Simulation summary

According to PBE0-D3(BJ)/SMD//B3LYP-D4, aqueous Si-O scission with H3PO4 as the etching species (Si(OSiH3)(OH)2-OSiH3 cluster for SiO2) (2 additional explicit water molecules, 1 M etchant, associative mechanism) (remark: this method missed its lab check) has a Gibbs free energy barrier at 25 °C (largest rise from the reactants or any preceding minimum) of 64.4 kJ/mol and a base-10 logarithm of the per-bond Eyring rate in s⁻¹ at 25 °C and an etchant concentration of 1 mol L⁻¹ of 1.5. According to DLPNO-CCSD(T)/CBS//B3LYP-D4 plus ωB97M-V/SMD solvation, the aqueous cleavage of the Si-F bond of Si(OH)3-F by OH⁻ (4 further explicit waters, etchant at 1 mol/L, associative path) (remark: this method missed its lab check) has a Gibbs free energy barrier at 25 °C (largest rise from the reactants or any preceding minimum) of 48.4 kJ/mol and a base-10 logarithm of the per-bond Eyring rate in s⁻¹ at 25 °C and an etchant concentration of 1 mol L⁻¹ of 4.3. At the PBE0-D3(BJ)/SMD//B3LYP-D4 level, Sc–O bond cleavage in ScCl2(H2O)-OSc(OH)2(H2O) (a cluster model of Sc2O3) by OH⁻ in aqueous solution (reactants plus 3 explicit H2O, etchant conc. 1 M, hydrolysis route) (remark: this method missed its lab check; the metal has fewer neighbors than in many solids, so may react far more easily than its film; the metal may hold too few waters; ωB97M-V's barriers on metals are below measured ones; forms with a further bridge, which can be much lower, were left out) shows a Gibbs free energy barrier at 25 °C (largest rise from the reactants or any preceding minimum) of 43.4 kJ/mol and a base-10 logarithm of the per-bond Eyring rate in s⁻¹ at 25 °C and an etchant concentration of 1 mol L⁻¹ of 5.2. At the r2SCAN-D4/SMD//B3LYP-D4 level, the reaction of the SiCN model cluster Si(CH2SiH3)(OH)2-NHSiH3 with OH⁻ and N(CH3)4⁺ in water that breaks the Si–N bond (associative route in 1 M pre-associated etchant with 3 extra explicit solvent waters) (remark: this method missed its lab check; ωB97M-V's Si-N barriers are far below those from measured etch rates) shows a Gibbs free energy barrier at 25 °C (largest rise from the reactants or any preceding minimum) of 65.8 kJ/mol and a per-bond log10 TST rate (rate in s⁻¹) for 1 M preassociated etchant at T = 25 °C of 1.3. At the DLPNO-CCSD(T)/CBS//B3LYP-D4 plus ωB97M-V/SMD solvation level, Si(SiH3)3-Br + OH⁻ (Si-Br cleavage in water, cluster model of halogen-etched Si) (no additional explicit H2O molecules, 1 mol/L etchant, direct route without an adduct) (remark: this method missed its lab check; rough, as its top isn't a saddle; with so few waters the barrier may be far off) shows a Gibbs free energy barrier at 25 °C (largest rise from the reactants or any preceding minimum) of 20.9 kJ/mol and a base-10 logarithm of the per-bond Eyring rate in s⁻¹ at 25 °C and an etchant concentration of 1 mol L⁻¹ of 9.1. At the ωB97M-V/C-PCM//B3LYP-D4 level, the aqueous oxidation of the Ge-Si bond of Ge(OH)-Si at a corner of a ten-atom cage cut from silicon and capped with H, as on a (111) face, with Si elsewhere (a cluster model of SiGe) by HO2⁻ (multistep oxidation in 1 M etchant with 3 extra explicit solvent waters) (remark: this method missed its lab check; ωB97M-V's barriers for Ge and SiGe are far above those from measured etch rates) shows a Gibbs free energy barrier at 25 °C (largest rise from the reactants or any preceding minimum) of 28.5 kJ/mol and a base-10 logarithm of the per-bond Eyring rate in s⁻¹ at 25 °C and an etchant concentration of 1 mol L⁻¹ of 7.8. At the ωB97M-V/SMD//B3LYP-D4 level, In–P bond cleavage in In(OH)2(H2O)-PH2 (a cluster model of InP) by OH⁻ in aqueous solution (2 additional explicit waters, 1 M etchant, alternative (not the lowest) path, hydrolysis) (remark: this method missed its lab check; the vibrations don't confirm a saddle; the metal has fewer neighbors than in many solids, so may react far more easily than its film; the metal may hold too few waters; ωB97M-V's barriers on metals are below measured ones) shows a Gibbs free energy barrier at 25 °C (largest rise from the reactants or any preceding minimum) of 118.6 kJ/mol. At the ωB97M-V/SMD//B3LYP-D4 level, the aqueous cleavage of the Si-N bond of Si(CH3)2(NH2)-NHSiH3 (a cluster model of SiCN) by H2PO4⁻ (3 further explicit waters, etchant at 1 mol/L, associative path) (remark: this method missed its lab check; ωB97M-V's Si-N barriers are far below those from measured etch rates) shows a Gibbs free energy barrier at 25 °C (largest rise from the reactants or any preceding minimum) of 40.3 kJ/mol, a base-10 logarithm of the per-bond Eyring rate in s⁻¹ at 25 °C and an etchant concentration of 1 mol L⁻¹ of 5.7 and a base-10 logarithm of the second-order rate constant per bond in L/(mol·s) from the Eyring equation at 25 °C and infinite dilution of 5.7. At the r2SCAN-D4/SMD//B3LYP-D4 level, the aqueous cleavage of the Si-O bond of Si(OSiH3)3-OH (a cluster model of SiO2) by water (helped by H2SO4) (3 further explicit waters, etchant at 1 mol/L, its parts already together, associative path) (remark: this method missed its lab check) shows a Gibbs free energy barrier at 25 °C (largest rise from the reactants or any preceding minimum) of 75.6 kJ/mol and a per-bond log10 TST rate (rate in s⁻¹) for 1 M preassociated etchant at T = 25 °C of -0.5. At the r2SCAN-D4/SMD//B3LYP-D4 level, hydrolytic cleavage of the silicon–carbon bond in Si(OH)3-CH2Si(OH)3 (a molecular model for SiC or SiCO) by H3O⁺ in aqueous acid (with 3 extra water molecules treated explicitly, 1 mol L⁻¹ etchant, via a dissociative pathway) (remark: this method missed its lab check; probably too high, as the hydronium must stay beside the bond) shows a Gibbs free energy barrier at 25 °C (largest rise from the reactants or any preceding minimum) of 143.6 kJ/mol and a base-10 logarithm of the per-bond Eyring rate in s⁻¹ at 25 °C and an etchant concentration of 1 mol L⁻¹ of -12.4. At the DLPNO-CCSD(T)/CBS//B3LYP-D4 plus ωB97M-V/SMD solvation level, Si-Si bond cleavage in SiH2F-SiH3 (a cluster model of silicon) by OH⁻ in aqueous solution (microsolvated by 3 extra waters, 1 mol/L etchant, associative route, not the most favorable path found) (remark: this method missed its lab check; rough, as a constrained structure stands in for a saddle) shows a Gibbs free energy barrier at 25 °C (largest rise from the reactants or any preceding minimum) of 34.2 kJ/mol. According to r2SCAN-D4/SMD//B3LYP-D4, aqueous Hf-O scission with H2O2 as the etching species (no O-O cleavage, Hf(OH)F2-OHf(OH)3 cluster for HfO2) (pathway with the entering group first bound to the metal, at 1 M etchant with 3 more explicit waters) (remark: this method missed its lab check; the metal has fewer neighbors than in many solids, so may react far more easily than its film; the metal may hold too few waters; ωB97M-V's barriers on metals are below measured ones; forms with a further bridge, which can be much lower, were left out) has a Gibbs free energy barrier at 25 °C (largest rise from the reactants or any preceding minimum) of 62.6 kJ/mol and a base-10 logarithm of the per-bond Eyring rate in s⁻¹ at 25 °C and an etchant concentration of 1 mol L⁻¹ of 1.8. According to ωB97M-V/C-PCM//B3LYP-D4, Si–N scission by HF(aq) at SiF2-NH in cyclo-SiF2NH(SiH2NH) (Si3N4 cluster model) (explicit solvation by 3 further H2O, 1 mol/L etchant, second pathway other than the lowest identified, proceeding associatively) (remark: this method missed its lab check; ωB97M-V's Si-N barriers are far below those from measured etch rates) has a Gibbs free energy barrier at 25 °C (largest rise from the reactants or any preceding minimum) of 76.5 kJ/mol. According to PBE0-D3(BJ)/SMD//B3LYP-D4, the aqueous cleavage of the Si-N bond of Si(SiH3)3-NHSiH3 (a cluster model of silicon-rich nitride) by F⁻ (3 further explicit waters, etchant at 1 mol/L, associative path) (remark: this method missed its lab check; the vibrations don't confirm a saddle; ωB97M-V's Si-N barriers are far below those from measured etch rates) has a Gibbs free energy barrier at 25 °C (largest rise from the reactants or any preceding minimum) of 80.9 kJ/mol and a base-10 logarithm of the per-bond Eyring rate in s⁻¹ at 25 °C and an etchant concentration of 1 mol L⁻¹ of -1.4. At the PBE0-D3(BJ)/SMD//B3LYP-D4 level, the aqueous cleavage of the Ga-P bond of Ga(OH)2(H2O)-PH2 (a cluster model of GaP) by H3PO4 (2 further explicit waters, etchant at 1 mol/L, a path on which the metal first binds the new group) (remark: this method missed its lab check; the metal has fewer neighbors than in many solids, so may react far more easily than its film; the metal may hold too few waters; ωB97M-V's barriers on metals are below measured ones) shows a Gibbs free energy barrier at 25 °C (largest rise from the reactants or any preceding minimum) of 53.7 kJ/mol and a base-10 logarithm of the per-bond Eyring rate in s⁻¹ at 25 °C and an etchant concentration of 1 mol L⁻¹ of 3.4. At the ωB97M-V/C-PCM//B3LYP-D4 level, the aqueous cleavage of the Si-O bond of SiF-O at a corner of the prism Si6O9, on the edge between its two triangles, whose other corners bear H (a cluster model of SiO2) by H3PO4 (3 further explicit waters, etchant at 1 mol/L, associative path) (remark: this method missed its lab check; the vibrations don't confirm a saddle) shows a Gibbs free energy barrier at 25 °C (largest rise from the reactants or any preceding minimum) of 70.2 kJ/mol and a base-10 logarithm of the per-bond Eyring rate in s⁻¹ at 25 °C and an etchant concentration of 1 mol L⁻¹ of 0.5. According to r2SCAN-D4/SMD//B3LYP-D4, the aqueous oxidation of the Si-H bond of an edge Si(OH)-H group on an H-capped ten-atom silicon cage modelling the Si(100) face, by H2O2 with HCl (3 more explicit waters, c(etchant) = 1 mol/L, etchant preassembled, oxidation in multiple steps) (remark: this method missed its lab check) has a Gibbs free energy barrier at 25 °C (largest rise from the reactants or any preceding minimum) of 77.5 kJ/mol and a per-bond log10 TST rate (rate in s⁻¹) for 1 M preassociated etchant at T = 25 °C of -0.8. At the PBE0-D3(BJ)/SMD//B3LYP-D4 level, Si-Si bond cleavage in Si(OH)3-SiH2F (a cluster model of silicon) by F⁻ in aqueous solution (3 additional explicit water molecules, 1 M etchant, associative mechanism) (remark: this method missed its lab check) shows a Gibbs free energy barrier at 25 °C (largest rise from the reactants or any preceding minimum) of 51.8 kJ/mol and a base-10 logarithm of the per-bond Eyring rate in s⁻¹ at 25 °C and an etchant concentration of 1 mol L⁻¹ of 3.7. According to ωB97M-V/C-PCM//B3LYP-D4, In-O bond breaking by HF(aq) plus H3O⁺(aq) in In2O3 modeled as an InCl2(H2O)-OIn(OH)2(H2O) cluster (3 extra explicit H2O, [preassociated etchant] = 1 M, via initial coordination of the entering group to the metal) (remark: this method missed its lab check; the metal has fewer neighbors than in many solids, so may react far more easily than its film; the metal may hold too few waters; ωB97M-V's barriers on metals are below measured ones; forms with a further bridge, which can be much lower, were left out) has a Gibbs free energy barrier at 25 °C (largest rise from the reactants or any preceding minimum) of 50.2 kJ/mol and a per-bond log10 TST rate (rate in s⁻¹) for 1 M preassociated etchant at T = 25 °C of 4.0. According to LC-ωPBE-D3(BJ)/SMD//B3LYP-D4, the aqueous cleavage of the Ga-N bond of GaF2(H2O)-NHGa(OH)2(H2O) (a cluster model of GaN) by H3PO4 (3 further explicit waters, etchant at 1 mol/L, a path on which the metal first binds the new group) (remark: this method missed its lab check; the metal has fewer neighbors than in many solids, so may react far more easily than its film; the metal may hold too few waters; ωB97M-V's barriers on metals are below measured ones; forms with a further bridge, which can be much lower, were left out) has a Gibbs free energy barrier at 25 °C (largest rise from the reactants or any preceding minimum) of 69.4 kJ/mol and a base-10 logarithm of the per-bond Eyring rate in s⁻¹ at 25 °C and an etchant concentration of 1 mol L⁻¹ of 0.6. At the LC-ωPBE-D3(BJ)/SMD//B3LYP-D4 level, the aqueous cleavage of the Al-P bond of AlCl2(H2O)-PH2 (a cluster model of AlP) by acid hydrolysis with H3O⁺ (3 further explicit waters, etchant at 1 mol/L, hydrolysis) (remark: this method missed its lab check; the metal has fewer neighbors than in many solids, so may react far more easily than its film; the metal may hold too few waters; ωB97M-V's barriers on metals are below measured ones) shows a Gibbs free energy barrier at 25 °C (largest rise from the reactants or any preceding minimum) of 34.7 kJ/mol and a base-10 logarithm of the per-bond Eyring rate in s⁻¹ at 25 °C and an etchant concentration of 1 mol L⁻¹ of 6.7. At the r2SCAN-D4/SMD//B3LYP-D4 level, H3O⁺-mediated In–N bond hydrolysis in In(NH2)2(NH3)–NHIn(NH2)2(NH3) (InN cluster model) in aqueous solution (reactants plus 3 explicit H2O, etchant conc. 1 M, hydrolysis route) (remark: this method missed its lab check; the metal has fewer neighbors than in many solids, so may react far more easily than its film; the metal may hold too few waters; ωB97M-V's barriers on metals are below measured ones; forms with a further bridge, which can be much lower, were left out) shows a Gibbs free energy barrier at 25 °C (largest rise from the reactants or any preceding minimum) of 75.9 kJ/mol and a base-10 logarithm of the per-bond Eyring rate in s⁻¹ at 25 °C and an etchant concentration of 1 mol L⁻¹ of -0.5. At the ωB97M-V/SMD//B3LYP-D4 level, the aqueous cleavage of the Zn-S bond of Zn(OH)(H2O)2-SH (a cluster model of ZnS) by H3PO4 (3 further explicit waters, etchant at 1 mol/L, a path on which the metal first binds the new group) (remark: this method missed its lab check; the metal has fewer neighbors than in many solids, so may react far more easily than its film; the metal may hold too few waters; ωB97M-V's barriers on metals are below measured ones) shows a Gibbs free energy barrier at 25 °C (largest rise from the reactants or any preceding minimum) of 55.5 kJ/mol and a base-10 logarithm of the per-bond Eyring rate in s⁻¹ at 25 °C and an etchant concentration of 1 mol L⁻¹ of 3.1. At the LC-ωPBE-D3(BJ)/SMD//B3LYP-D4 level, Si–N bond cleavage by aqueous H2PO4⁻ in the silicon nitride cluster model Si(NH2)2(OH)-N(SiH3)2 (microsolvated by 3 extra waters, 1 mol/L etchant, associative route, not the most favorable path found) (remark: this method missed its lab check; ωB97M-V's Si-N barriers are far below those from measured etch rates) shows a Gibbs free energy barrier at 25 °C (largest rise from the reactants or any preceding minimum) of 30.4 kJ/mol. At the ωB97M-V/SMD//B3LYP-D4 level, the aqueous cleavage of the Si-O bond of Si(OH)3-OH by F⁻ (6 further explicit waters, etchant at 1 mol/L, associative path) (remark: this method missed its lab check) shows a Gibbs free energy barrier at 25 °C (largest rise from the reactants or any preceding minimum) of 65.5 kJ/mol, a base-10 logarithm of the per-bond Eyring rate in s⁻¹ at 25 °C and an etchant concentration of 1 mol L⁻¹ of 1.3 and a base-10 logarithm of the second-order rate constant per bond in L/(mol·s) from the Eyring equation at 25 °C and infinite dilution of 1.3. According to ωB97M-V/C-PCM//B3LYP-D4, the aqueous cleavage of the Si-N bond of Si(NH2)2(OH)-NHSiH3 (a cluster model of silicon nitride) by HF2⁻ (no further explicit waters, etchant at 1 mol/L, an alternative to the lowest path found, associative path) (remark: this method missed its lab check; with so few waters the barrier may be far off; ωB97M-V's Si-N barriers are far below those from measured etch rates) has a Gibbs free energy barrier at 25 °C (largest rise from the reactants or any preceding minimum) of 87.1 kJ/mol. According to ωB97M-V/C-PCM//B3LYP-D4, Ge–Si bond oxidation in GeH3-SiH3 (SiGe model cluster) by aqueous ClO⁻ (3 extra explicit H2O, [etchant] = 1 M, multistep oxidation, not the lowest path found) (remark: this method missed its lab check; the vibrations don't confirm a saddle; only the oxidant's O transfer was searched, and its Cl transfer may be much faster; ωB97M-V's barriers for Ge and SiGe are far above those from measured etch rates) has a Gibbs free energy barrier at 25 °C (largest rise from the reactants or any preceding minimum) of 57.5 kJ/mol. According to ωB97M-V/C-PCM//B3LYP-D4, water-induced Sn–O bond scission in aqueous Sn(OH)3-OSn(OH)3 (a molecular model of SnO2) (extra explicit H2O: 6, medium: pure water, reaction: hydrolysis) (remark: this method missed its lab check; a structure keeps a stray imaginary mode; the metal has fewer neighbors than in many solids, so may react far more easily than its film; the metal may hold too few waters; ωB97M-V's barriers on metals are below measured ones; forms with a further bridge, which can be much lower, were left out) has a Gibbs free energy barrier at 25 °C (largest rise from the reactants or any preceding minimum) of 55.5 kJ/mol and a decadic logarithm of the Eyring–Polanyi rate per bond in s⁻¹ at 25 °C in neat water of 3.1. According to PBE0-D3(BJ)/SMD//B3LYP-D4, the reaction in which H2SO5 oxidises the Ge–Ge bond of the germanium model fragment GeH(GeH3)(OH)-GeH3 in an aqueous medium (3 more explicit waters, c(etchant) = 1 mol/L, etchant preassembled, oxidation in multiple steps) (remark: this method missed its lab check; B3LYP-D4 and ωB97M-V disagree, so the saddle may be misplaced; ωB97M-V's barriers for Ge and SiGe are far above those from measured etch rates) has a Gibbs free energy barrier at 25 °C (largest rise from the reactants or any preceding minimum) of 88.9 kJ/mol and a per-bond log10 TST rate (rate in s⁻¹) for 1 M preassociated etchant at T = 25 °C of -2.8. According to ωB97M-V/SMD//B3LYP-D4, the oxidation of the Si–Ge bond in SiGe (modeled by the cluster SiH3-GeH3) by H2O2 combined with HCl in aqueous solution (extra explicit H2O: 3, etchant: 1 M and preassociated, oxidation: single-step) (remark: this method missed its lab check; ωB97M-V's barriers for Ge and SiGe are far above those from measured etch rates) has a Gibbs free energy barrier at 25 °C (largest rise from the reactants or any preceding minimum) of 131.1 kJ/mol and a per-bond log10 TST rate (rate in s⁻¹) for 1 M preassociated etchant at T = 25 °C of -10.2. According to ωB97M-V/C-PCM//B3LYP-D4, aqueous Si-O scission with HF as the etching species (Si(OH)2F-OSi(OH)3 cluster for SiO2) (no added explicit water, 1 mol L⁻¹ etchant, alternative associative mechanism to the lowest-lying path found) (remark: this method missed its lab check) has a Gibbs free energy barrier at 25 °C (largest rise from the reactants or any preceding minimum) of 104.7 kJ/mol. At the ωB97M-V/SMD//B3LYP-D4 level, Si-H bond breaking by aqueous OH⁻ etchant on silicon (SiH(SiH3)F-H cluster model) (3 additional explicit water molecules, 1 M etchant, associative mechanism) (remark: this method missed its lab check; another path, with a much lower barrier, may be taken instead; rough, as its top isn't a saddle) shows a Gibbs free energy barrier at 25 °C (largest rise from the reactants or any preceding minimum) of 42.2 kJ/mol and a base-10 logarithm of the per-bond Eyring rate in s⁻¹ at 25 °C and an etchant concentration of 1 mol L⁻¹ of 5.4.